DFT results

Crystal; Symmetry; System; Method; Remark; Result
wurtzite beryllium oxide; P63mc; Li-vacancy pair (Li_Be–Va_O); HSE; "some electrons of Li_Be–v_O(-4) may be the host's own; Li_Be–v_O(-4) has rearranged away from the named sites; Li_Be–v_O(-4) may not be converged; v_O(-3) has rearranged away from the named sites"; pair binding energy ((Li_Be–Va_O)^{4-} formed from Li_Be^{-} + Va_O^{3-}, positive if bound) -1.33 eV
Mg3NiO4; Pm-3m; (310) face, half a layer of Mg2O2 termination above MgO (out of MgNiO2) and Mg2O2, from the bulk band edges; r²SCAN+U; -; EA 1.27 eV
Ba6Rh2P; C2/m; -; r²SCAN+rVV10; -; total magnetic moment per atom 0.04 Bohr magnetons per atom
zinc blende ZnTe; -; Cl-P pair (Cl_Te–P_Te); r²SCAN; the host may rearrange around Cl_Te–P_Te(-2); metastable E(-/2-) - E_VBM 1.18 eV
Li3NbO4 (lithium orthoniobate); P2/c; (011) face, Li2O termination above O, from the bulk band edges; r²SCAN; -; EA 2.21 eV
V4MoFe; P4/mmm; (110) face, V4MoFe termination above V4MoFe; r²SCAN; -; directionally averaged tensile surface stress 1.5 N/m
TiTa5C4; C2/m; (001) surface, ending in Ta over Ta and C; r²SCAN; -; work function 3.94 eV
tetradymite Bi2Te2S; -; F incorporated on the S sublattice (F_S), at the allowed chemical potentials that minimize its formation energy; r²SCAN+rVV10 with HSE06 band edges; further charges may be stable; "defect formation energy of the +1 charge state for EF at the valence band edge 0.14 eV; defect formation energy of the 0 charge state for EF at the valence band edge 0.92 eV; defect formation energy of the -1 charge state for EF at the valence band edge 2.25 eV"
CdSe (cadmium selenide); P63mc; Br incorporated on the Se sublattice (Br_Se), on the 2b lattice site, (x, y, z) = (1/3, 2/3, 0.44); r²SCAN+rVV10 with HSE06 band edges; -; "E(+/0) - E_VBM 1.54 eV; E_CBM - E(+/0) 0.02 eV"
luzonite Cu3AsS4; -; As-on-Cu antisite (As_Cu), at (0, 0, 0) on Wyckoff site 2a, growth optimized to form this defect; r²SCAN with HSE06 band edges; further charges may be stable; defect formation energy of the 0 charge state for EF at the valence band edge 2.30 eV
hexagonal gallium(III) sulfide; P61; Sn incorporated on the Ga sublattice (Sn_Ga), 6a (0.01, 0.33, 0); HSE; further charges may be stable; "E(+/-) - E_VBM 1.82 eV; E_CBM - E(+/-) 1.11 eV"
Ba2In; Pnma; dilute Ga dopant; r²SCAN; it replaces In; "solution energy E_sol at solute saturation 0.16 eV; volume change -4.7 Å³ per solute atom"
Y2O2Te (yttrium oxytelluride); I4/mmm; O-on-Te antisite (O_Te); DD-RSH-CAM; -; "E(2+/0) - E_VBM 0.48 eV; E_CBM - E(2+/0) 1.45 eV"
2H-tungsten diselenide; -; Ta-vacancy pair (Ta_W–Va_W); HSE; -; "pair binding energy (Fermi level at the valence band maximum, positive if bound) 0.66 eV; pair binding energy (Fermi level in the middle of the gap, positive if bound) 0.07 eV; pair binding energy (neutral defects, positive if bound) 0.66 eV"
Y4C5; Pbam; -; r²SCAN; -; average volume per atom 16.1 Å³ per atom
Cd0.875Pb0.125S; P63mc; random alloy; r²SCAN+rVV10; The cell didn't keep the structure that is given, since its atoms moved up to 1.0 Å from their sites, so its values are those of a distorted form; average volume per atom 25.7 Å³ per atom